Calculated properties

| Crystal | Symmetry | System | Functional | Remark | Result |
|---|---|---|---|---|---|
| CCCHC(CF<sub>2</sub>)O on Al/Cu-terminated θ-CuAl<sub>2</sub>(101) | - | - | rev-vdW-DF2 | - | internal C-F bond length of the adsorbate 1.33 angstrom |
| hexagonal germanium dioxide | - | silicon–hafnium complex (Si<sub>Ge</sub>–Hf<sub>Ge</sub>), charge +1, spin 1/2, about C1 symmetry, nucleus: Si with 4 O at 1.59 to 1.69 Å, part of the defect, 1.69 Å from the atom with the most spin | DFT-HSE06 | HSE06, which gave the structure, may spread the hole too far | atomic spin population (Voronoi partitioning) -0.017 electrons; local s-channel spin population (PAW-sphere projection) -0.004 electrons; l = 1 component of the spin population in the atom's PAW sphere -0.011 electrons; d-orbital spin population in the atom's PAW sphere -0.005 electrons |
| a 5-atom Pd cluster on monolayer MoTe2 | - | lowest form found, unreacted with the surface | r²SCAN+rVV10 | this method missed its lab check | E<sub>b</sub>/n relative to isolated adatoms (positive = attractive) 0.21 eV; mean adsorption energy per atom relative to free atoms (positive = exothermic) 3.07 eV |
| zinc-blende GaAs | F-43m | interstitial Au, net spin 1 μB at charge 0 and 0 μB at charge -1, in a metastable form at charge -1 | DFT-r2SCAN | one charge is never the lowest (negative U); such energies were too low in their lab check | E<sub>abs</sub> for electron photoemission to the conduction band from q = -1 (vertical) 0.39 eV; vertical emission energy for radiative hole capture at charge state -1 0.57 eV |
| wurtzite gallium nitride | P6<sub>3</sub>mc, no. 186 | manganese–fluorine complex (Mn<sub>Ga</sub>–F<sub>N</sub>), charge +2, spin 2, about Cs symmetry, nucleus: Ga with 4 N at 1.94 to 1.97 Å, 3.3 Å from the atom with the most spin | DFT-HSE06 | the isotropic part lacks core polarization | ⁶⁹Ga A-tensor eigenvalue of least magnitude 15.6 MHz; gallium-69 hyperfine parameter along the principal axis of second-strongest coupling 15.7 MHz; principal value of A(⁶⁹Ga) with the greatest magnitude 18.6 MHz |
| bare TiO<sub>2</sub> anatase (101) surface | - | O atom (bonded to H and C, and to Ti of the surface; donating an H bond to O) of intact adsorbed iPrOH, coverage 0.86 per nm² | PBEsol ΔSCF on r²SCAN+rVV10 geometries | - | O 1s core ionization energy (relative to the vacuum level of the surface with no adsorbate, calibrated using one experimental peak) 538.62 eV; binding energy offset of the oxygen 1s photoemission peak from the substrate's own peak 2.95 eV |
| conversion of [Co(H<sub>2</sub>O)<sub>6</sub>]²⁺ to dissolved [Co(C<sub>7</sub>H<sub>3</sub>NO<sub>4</sub>)(H<sub>2</sub>O)<sub>3</sub>] in water with uptake of one C<sub>7</sub>H<sub>3</sub>NO<sub>4</sub>²⁻ and loss of 3 H<sub>2</sub>O | - | ligand, in any protonation state: dipicolinate | PBE0-D3(BJ)/SMD//B3LYP-D4 with no outer waters | the same calculation in ωB97M-V/SMD missed its lab check; the method's mean absolute error on like measurements is 10.0 log units | log10 of the association constant at 25 °C 19.7 |
| m-hafnium oxide | - | fluorine–yttrium complex (F<sub>i</sub>–Y<sub>Hf</sub>), charge -2 | DFT-r2SCAN | such values missed their lab check | initial-state chemical shift of the oxygen 1s binding energy for one atom 1.9 Å from the centre of the defect, referenced to the perfect lattice -1.09 eV; initial-state chemical shift of the oxygen 1s binding energy for one atom 2.0 Å from the centre of the defect, referenced to the perfect lattice -0.89 eV; initial-state chemical shift of the oxygen 1s binding energy for one atom 2.5 Å from the centre of the defect, referenced to the perfect lattice -0.56 eV; initial-state chemical shift of the oxygen 1s binding energy for one atom 2.7 Å from the centre of the defect, referenced to the perfect lattice -0.64 eV; oxygen 1s initial-state chemical shift in binding energy, referenced to the perfect lattice and averaged over the 2 atoms in the lower-valued of 2 distinct sets lying 3.0 Å from the centre of the defect -0.59 eV; initial-state O 1s core-level binding energy shift relative to the pristine crystal for an atom 3.0 Å from the defect center (higher value of 2 inequivalent site types at that distance) -0.29 eV |
| rhombohedral YOF | R-3m | Au on Y's site | DFT-r2SCAN | the spin is unsure | number of singly occupied orbitals in the 0 charge state 0.0; number of singly occupied orbitals in the -1 charge state 1; number of singly occupied orbitals in the -2 charge state 0.0; number of singly occupied orbitals in the -4 charge state 0.0; μ_Au in the PAW sphere at defect charge state q = -1 0.48 Bohr magnetons |
| NH<sub>3</sub> on C<sub>6</sub>H<sub>6</sub>/Mo(321) at a precoverage of 1.2 C<sub>6</sub>H<sub>6</sub>/nm² | - | 1.67 nm² cell | rev-vdW-DF2 | this method missed its lab check on clean surfaces; the clean surface's cell may differ in width | coverage-induced change in adsorption energy from the clean surface (positive if weaker) 0.10 eV |
| amorphous Ga-Zn oxide (Ga:Zn = 1:1) | - | Zn atom (bonded to 4 O; 3.49 Å from the defect) at an O vacancy holding one H (charge -1; as H on metal; the missing O was bonded to 2 Ga and 1 Zn; nearest metals Ga at 1.2 Å, Ga at 1.7 Å, Zn at 2.7 Å, Ga at 3.5 Å and Zn at 3.6 Å) | DFT-r2SCAN | not checked against measurements; a learned potential made the glass; metals trap two of the electrons; without the cell's charged background, about 0.2 eV higher per unit of positive charge; with the core hole its sign may differ | ΔE<sub>B</sub>(Zn 1s, initial state) with respect to the pristine-film Zn average -0.06 eV; initial-state zinc 1s core-electron binding energy minus that of the same atom without the defect 0.06 eV |
| the gas-phase protolysis Pt(CH3O)(CH3)2Cp + CH3OH → Pt(CH3O)2(CH3)Cp + CH4 | - | - | PW6B95-D3(BJ)//ωB97X-D3(BJ) | the same calculation in ωB97M-V missed its lab check on transition metals' reaction enthalpies | molar reaction enthalpy Δ<sub>r</sub>H at T = 298 K 26.8 kJ mol⁻¹ |
| gaseous Ir(CO)(CNMe) | - | name: carbonyl(methyl isocyanide)iridium | binary-encounter-Bethe (BEB) theory on G0W0 levels//ωB97X-D3(BJ) | not checked against measurements | total electron impact ionisation cross-section at 8 eV 0.181 Å²; total electron impact ionisation cross-section at 10 eV 1.54 Å²; total electron impact ionisation cross-section at 12 eV 2.98 Å²; total electron impact ionisation cross-section at 15 eV 5.01 Å²; total electron impact ionisation cross-section at 20 eV 8.59 Å²; total electron impact ionisation cross-section at 30 eV 13.6 Å² |
| 3C-silicon carbide | - | chromium incorporated on the silicon sublattice, 3C polytype, charge +1, spin 1/2, about D2d symmetry, nucleus: Cr with 4 C at 1.89 to 1.90 Å, part of the defect and with the most spin | PBEsol on HSE06 geometries | not checked against measurements | ⁵³Cr quadrupole coupling constant -21.7 MHz |
| aqueous cleavage of the Si-Ge bond of SiH-Ge at a corner of a ten-atom cage cut from silicon and capped with H, as on a (111) face, with Si elsewhere (a cluster model of SiGe) by HF | - | 3 further explicit waters, etchant at 1 mol/L, an alternative to the lowest path found, direct path with no adduct | LC-ωPBE-D3(BJ)/SMD//B3LYP-D4 | this method missed its lab check; ωB97M-V's barriers for Ge and SiGe are far above those from measured etch rates | activation free energy at 25 °C (largest rise from the reactants or any earlier minimum) 135.6 kJ mol⁻¹ |
| molybdenum phosphide (MoP) | P-6m2, no. 187 | (10-10)-oriented surface, WC-type structure, 16.8 Å slab, relaxed in the 1×1 cell, cut between atomic planes 1.87 Å apart, with P outermost on one side and Mo on the other, on the side cut with P outermost, for the Mo atom 1.04 Å below the outermost atom | DFT-r2SCAN | r2SCAN probably overstates the clean faces' magnetism | outward relaxation relative to the bulk-terminated position -0.06 angstrom; in-plane shift Δr<sub>∥</sub> from the bulk lattice site 0.00 angstrom; Bader charge 0.87 e; closest Mo-P contact 2.415 angstrom; magnetic moment on the atom 0.00 Bohr magnetons |
| hydroxylated α-cristobalite SiO<sub>2</sub>(101) (single silanols, 4.9 OH/nm²) | - | band of the scissor of NH2 bonded to N (one mode per cell) at the reacting site after the step O-MoCl4* + N2H4 → O-MoCl3(NHNH2)* + HCl (earlier: MoCl5 binds at O-H and loses Cl as HCl), 1.6 nm² cell | rev-vdW-DF2 | such values missed their lab check in r2SCAN+rVV10; the product may have lower forms | ν̃_harm 1603 cm-1 |
| sapphire (alumina) | - | copper–magnesium complex (Cu<sub>i</sub>–Mg<sub>Al</sub>), charge +1, spin 1/2, about C1 symmetry, nucleus: O with 4 Al at 1.91 to 2.11 Å and 1 Cu at 1.96 Å, 1.96 Å from the atom with the most spin | PBEsol on HSE06 geometries | - | ¹⁷O isotropic hyperfine coupling constant -26.4 MHz; electron–nuclear dipolar coupling constant T for ¹⁷O (A∥ = A<sub>iso</sub> + 2T) -15.7 MHz; C<sub>Q</sub>(¹⁷O) 2.15 MHz; atomic spin population (Voronoi partitioning) 0.089 electrons |
| nickel (Ni) | Fm-3m, no. 225 | {100}-microfaceted close-packed step (A step) on the (111) surface, unreconstructed, one layer high | r²SCAN+rVV10 on rescaled PBEsol geometries | this method missed its lab check | ratio of this step's formation energy per length to that of the close-packed B-type step with a triangular microfacet 1.13; isolated-ledge energy per unit length extrapolated from vicinal surfaces with 5.7–12.0 Å wide terraces 191.8 meV/Å |
| germanium (Ge) | Fd-3m, no. 227 | Ti interstitial at the perfect screw (0°) dislocation, Burgers vector 1/2⟨110⟩, line along ⟨110⟩, core structure: glide set, reconstructed with a double period, one defect per 16.1 Å of line | DFT-r2SCAN | - | nearest-neighbor distance of Ti in bulk, q = +1 2.57 angstrom; Lowdin charge of Ti, bulk defect in charge state +1 0.62 e; Hirshfeld magnetic moment of Ti in the bulk in charge state +1 1.62 Bohr magnetons |
| HF-mediated Hf–O bond scission in the HfO<sub>2</sub> model cluster Hf(OH)<sub>3</sub>-OHf(OH)<sub>3</sub> in water | - | 2 further explicit waters, etchant at 1 mol/L, a path on which the metal first binds the new group | r²SCAN-D4/SMD//B3LYP-D4 | this method missed its lab check; the metal has fewer neighbors than in many solids, so may react far more easily than its film; the metal may hold too few waters; ωB97M-V's barriers on metals are below measured ones; forms with a further bridge, which can be much lower, were left out | activation free energy at 25 °C (largest rise from the reactants or any earlier minimum) 47.0 kJ mol⁻¹; lg(k/s⁻¹) per bond from Eyring theory at 25 °C and c(etchant) = 1 mol/L 4.6 |
| niobium (Nb) | Im-3m, no. 229 | unsupported 0.7-nm-thick nanosheet with (110) faces, made, 3 atomic layers, with 6.4 F atoms/nm² adsorbed in an ordered layer on the top face, 300 K, current along [1-1-1] | DFT-r2SCAN | not checked against measurements | Sharvin conductance per unit width with E<sub>F</sub> shifted by -0.2 eV 9.56 G₀/nm; Sharvin conductance per unit width with E<sub>F</sub> shifted by -0.1 eV 9.36 G₀/nm; Sharvin conductance per unit width with E<sub>F</sub> shifted by +0.1 eV 9.39 G₀/nm; Sharvin conductance per unit width with E<sub>F</sub> shifted by +0.2 eV 9.74 G₀/nm |
| gaseous SiH3(NHtBu) | - | name: (tert-butylamino)silane | binary-encounter-Bethe (BEB) theory on G0W0 levels//ωB97X-D3(BJ) | not checked against measurements | total electron impact ionisation cross-section at 10 eV 0.125 Å²; total electron impact ionisation cross-section at 12 eV 0.431 Å²; total electron impact ionisation cross-section at 15 eV 2.28 Å²; total electron impact ionisation cross-section at 20 eV 6.59 Å²; total electron impact ionisation cross-section at 30 eV 12.8 Å²; total electron impact ionisation cross-section at 50 eV 17.6 Å² |
| β-Si3N4(0001) with 6.0 NH2 and 6.0 NH per nm² | - | surface N atom (bonded to H and Si, and to Si of the adsorbate; donating an H bond to N; level with the adsorbate-free surface's top heavy atom) beside the adsorbed product of the step N-SiCl3* + N2H4 → N-SiCl2(NHNH2)* + HCl (earlier: SiCl4 binds at N-H and loses Cl as HCl), coverage 0.67 per nm² | r²SCAN+rVV10 | the product may have lower forms | bond distance R(N–H) 1.03 angstrom; bond distance R(N–Si) 1.74 angstrom; distance from surface N to the bonded Si atom of the adsorbate 1.67 angstrom; d(H···N) of the donated H-bond 1.87 angstrom |
| gas-phase ligand exchange between WBr5 and SiH(CH3)3 to form WHBr4 and SiBr(CH3)3 | - | - | ωB97M-V//ωB97X-D3(BJ) | - | κ<sub>Eckart</sub> (highest TS, 100 °C) 1; κ<sub>Eckart</sub> (highest TS, 200 °C) 1; κ<sub>Eckart</sub> (highest TS, 300 °C) 1; κ<sub>Eckart</sub> (highest TS, 400 °C) 1 |
| amorphous In-Zn oxide (In:Zn = 1:5) | - | In atom (neighbours O at 2.18, 2.18, 2.19, 2.19, 2.21 and 2.27 Å; nearest metal Zn at 3.11 Å; 6.16 Å from the defect) at an O vacancy holding one H (charge 0; as H on metal; the missing O was bonded to 1 In and 3 Zn; nearest metals Zn at 1.9 Å, Zn at 2.2 Å, Zn at 2.2 Å, In at 2.7 Å and Zn at 3.1 Å) | LAK on r²SCAN geometries | a learned potential made the glass; it may ionize in a larger cell; this form is never the stable one in HSE06 | l = 0 component of the spin population in the atom's PAW augmentation sphere 0.002 electrons; p contribution to the atom's net spin in its projector augmented-wave (PAW) sphere 0.001 electrons; d-orbital spin population in the atom's PAW sphere 0.001 electrons |
| MgF<sub>2</sub> (bulk) | P42/mnm | etch reaction MgF2(s) + PEt3(g) → MgF2(PEt3)(g) | rev-vdW-DF2//r²SCAN+rVV10 | only r2SCAN+rVV10 has a lab check's verdict | overall reaction energy per removed atom 2.72 eV |
| polar Pca2_1 Hf<sub>0.5</sub>Zr<sub>0.5</sub>O<sub>2</sub>(001) slab between the (110) faces of two molybdenum electrodes shorted together | - | 8 cation planes thick, ordered alloy, bcc Mo strained to fit the film, abrupt single-domain model, polarization counted from cubic fluorite, with Ti in place of all the outermost cations at its top interface, at the bottom electrode | r²SCAN+rVV10 | this method missed its lab check; includes any change in the interface's bonding | ferroelectric modulation of the electron barrier height (polarisation away from minus towards the electrode) 0.06 eV; λ<sub>eff</sub> 0.004 angstrom |
| adsorbate-free Rh(111) surface | - | ordered monolayer of the thiol C12H10S (R-SH → RS* + ½ H2, R = biphenyl-4-yl) | rev-vdW-DF2 | this kind of calculation missed its lab check | grafting density giving the lowest per-molecule energy (of 3.22, 4.02 and 4.6) 3.22 molecules/nm² |
| pristine AlN (10-10) facet | - | surface Al atom (bonded to 3 N, and to O of the adsorbate; level with the adsorbate-free surface's top heavy atom; Al-N 1.78 to 1.87 Å, Al-adsorbate O 1.97 Å) beside intact adsorbed CoCp(CO)2, coverage 1.08 per nm² | PBEsol ΔSCF on r²SCAN+rVV10 geometries | its lab check passed, but had no case like this | binding energy offset of the aluminum 2p3/2 photoemission peak from the substrate's own peak 0.54 eV |
| bare Ta(110) | - | ordered monolayer of the thiol C11H24S (R-SH → RS* + ½ H2, R = undecyl), 4.35 molecules per nm², 1 per cell | BEEF-vdW on rev-vdW-DF2 geometries | this kind of calculation missed its lab check; such changes were mostly too negative | ΔΦ -2.27 eV |
| V_Si–H complex near the interface of Si<sub>3</sub>N<sub>4</sub> on Si(001) | - | 3.8 Å into the Si from interface 1 | DFT-HSE06 | one site in one model; the passivant doesn't stay bonded at the defect; its rebonding leaves an atom further out short of a bond; this method missed its lab check | isotropic 29Si hyperfine parameter at the most spin-polarized atom in charge state +2 -245.8 MHz |